* lanthanum lutetium oxide in Pnma, +1.6% biaxial strain in the (010) plane: DFT (PBEsol) average electron effective mass 1.96 m_0
* In4GaAl2P7 in R3m: DFT (PBE) average electron effective mass 0.14 m_0
* Cd3ZnCl8, sheet: AM05 average electron effective mass 0.50 m_0
* magnesium titanate in I4/mcm: DFT (PBE) average electron effective mass 0.81 m_0
* TaVO5 in Pm, at 6 GPa: DFT (r2SCAN) average electron effective mass 1.35 m_0
* ScPb2TaO6 in Pmm2: DFT (PBE) average electron effective mass 0.35 m_0
* SnPbHf2O6 in Amm2, +2% biaxial strain in the (010) plane: DFT (r2SCAN) average electron effective mass 0.37 m_0
* Li2PbTiO4 in I-4m2, at 6 GPa: DFT (PBE) (remark: doubtful: the gap is so narrow that the bands may be inverted) average electron effective mass 0.82 m_0
* Sc3InAl2N6 in Cm: r2SCAN+D3(BJ) average electron effective mass 0.50 m_0
* ordered W0.5Mo0.5Te2 in P-6m2, +1.5% biaxial strain in the (0001) plane: rev-vdW-DF2 (remark: doubtful) average electron effective mass 0.79 m_0
* Bi2CoAlO6 in R3: vdW-DF-C09 average electron effective mass 0.91 m_0
* ilmenite-type silver antimonate: DFT (r2SCAN) average electron effective mass 0.25 m_0
* Ba2TiPbO6 in Amm2: DFT (PBE) average electron effective mass 0.80 m_0
* ScPb2BiO6 in Imm2: optB86b-vdW average electron effective mass 0.65 m_0
* CsRbSiBrI5 in Imm2: DFT (PBE) average electron effective mass 0.36 m_0
* Si2GeO6 in C222, -2% biaxial strain in the (001) plane: GLLB-SC average electron effective mass 0.60 m_0